[HISS] regular Si-Si bond with added 2 H near the interface of nitrided SiO2 on Si(001), 1.2 Å into the Si from interface 1 (remark: one site in one model; shallow levels aren't counted): Fermi-level-independent charge state within the band gap of Si = 0.00 e